Calculated properties

Calculations on a (10-10)-oriented NbMo2 surface (P-3m1, No. 164) (slab thickness = 3.9 Å) with r2SCAN meta-GGA yield an average nearest-neighbour interatomic distance of 2.493 Å, a slab thickness d between the centres of the outermost atoms of 2.429 Å and a minimum interatomic distance of 2.386 Å.

With r2SCAN meta-GGA, we obtain for a (001)-oriented CsF2 surface (I4/mmm, No. 139) (slab thickness = 17.8 Å) an average nearest-neighbour interatomic distance of 2.248 Å, a slab thickness d between the centres of the outermost atoms of 16.41 Å and a minimum interatomic distance of 1.991 Å.

With r2SCAN meta-GGA, we obtain for a (010)-oriented NaAgN2O4 surface (Fdd2, No. 43) (slab thickness = 8.3 Å) an average nearest-neighbour interatomic distance of 1.508 Å, a slab thickness d between the centres of the outermost atoms of 7.540 Å and a minimum interatomic distance of 1.241 Å.

With r2SCAN meta-GGA, we obtain for a (10-10)-oriented MgYPd surface (P-62m, No. 189) (slab thickness = 19.2 Å) an average nearest-neighbour interatomic distance of 2.826 Å, a slab thickness d between the centres of the outermost atoms of 17.81 Å and a minimum interatomic distance of 2.704 Å.

With r2SCAN meta-GGA, we obtain for a (110)-oriented IrGe2 surface (Fm-3m, No. 225) (slab thickness = 16.7 Å) an average nearest-neighbour interatomic distance of 2.527 Å, a slab thickness d between the centres of the outermost atoms of 14.49 Å and a minimum interatomic distance of 2.501 Å.

Calculations on a (111)-oriented NbW surface (Fd-3m, No. 227) (slab thickness = 14.8 Å) with r2SCAN meta-GGA yield an average nearest-neighbour interatomic distance of 2.700 Å, a slab thickness d between the centres of the outermost atoms of 13.56 Å and a minimum interatomic distance of 2.607 Å.

With HSE06 hybrid DFT, we obtain for a (100)-oriented GaAl4P2As3 surface (I-4m2, No. 119) (slab thickness = 4.0 Å) an average nearest-neighbour interatomic distance of 2.340 Å, a slab thickness d between the centres of the outermost atoms of 3.363 Å and a minimum interatomic distance of 2.281 Å.

Calculations on a (110)-oriented zinc cyanamide surface (I-42d, No. 122) (slab thickness = 9.3 Å) with HSE06 hybrid DFT yield an average nearest-neighbour interatomic distance of 1.394 Å, a slab thickness d between the centres of the outermost atoms of 7.914 Å and a minimum interatomic distance of 1.184 Å.

With DFT (PBEsol), we obtain for the (10-10) surface of CaNi2 (P63/mmc) (13.0 Å film) an average nearest-neighbour interatomic distance of 2.559 Å, a slab thickness d between the centres of the outermost atoms of 12.04 Å and a minimum interatomic distance of 2.322 Å.

With r2SCAN meta-GGA, we obtain for a (100)-oriented CaNiO3 surface (I4/mcm, No. 140) (slab thickness = 5.0 Å) an average nearest-neighbour interatomic distance of 1.914 Å, a slab thickness d between the centres of the outermost atoms of 4.399 Å and a minimum interatomic distance of 1.740 Å.

With DFT (PBEsol), we obtain for a (10-10)-oriented Y2ScGa6 surface (P6/mmm, No. 191) (slab thickness = 6.3 Å) an average nearest-neighbour interatomic distance of 2.686 Å, a slab thickness d between the centres of the outermost atoms of 4.593 Å and a minimum interatomic distance of 2.493 Å.

Calculations on an isolated sheet of LiZnCl3 (Cmc21, No. 36) (1L nanosheet) with r2SCAN+D3(BJ) yield an average nearest-neighbour interatomic distance of 2.290 Å, a z_max − z_min of the atomic positions of 7.537 Å, a unit-cell edge length a of 3.653 Å and a unit-cell edge length b of 6.097 Å.